Computed values

compound & space group & case & functional & remark & substitution energy [eV] \\
\hline
Ti3V2Si3 & P63/mcm & W substituting for V, 1 in 8 & PBEsol & - & 0.6 \\
Cu$_3$TeS$_3$Cl & R3m & selenium-on-chlorine substitution, site fraction 1/4 & PET-OMAD-S (machine-learned potential) & - & 1.2 \\
ordered Sc$_{0.6}$Al$_{0.4}$N & R$\bar{3}$m & tin-on-aluminum substitution, site fraction 1/8 & SevenNet-0 (machine-learned potential) & - & 2.9 \\
L10 NiCu & - & gold-on-copper substitution, site fraction 1/16 & PET-OMat-S (machine-learned potential) & - & 0.2 \\
NaAlSi & P4/nmm & gallium-on-silicon substitution, site fraction 1/8 & PET-OMat-S (machine-learned potential) & - & 0.2 \\
ordered In$_{0.25}$Ga$_{0.75}$Se & P3m1 & aluminum-on-indium substitution, site fraction 1/4 & r²SCAN+D3(BJ) & - & -0.6 \\
wurtzite AlN & P63mc & P substituting for N, 1 in 18 & SevenNet-0 (machine-learned potential) & - & 4.2 \\
PtHg$_2$GaPb$_2$ & R$\bar{3}$m & germanium-on-gallium substitution, site fraction 1/4 & PBE & doubtful & 0.5 \\